| Compound | Theory | Remark | Distance to the nearest Ru atom (at its lowest site) [Å] | Height above the clean surface's outermost atom (at its lowest site) [Å] | Bader charge (at its lowest site) [e] | Magnitude of its Hirshfeld spin moment (at its lowest site) [μB] |
|---|---|---|---|---|---|---|
| a single Cu adatom on Ru(0001) with Ga in a quarter of its top layer | PBEsol | the added element's arrangement is assumed | 2.52 | 1.73 | 0.04 | 0.00 |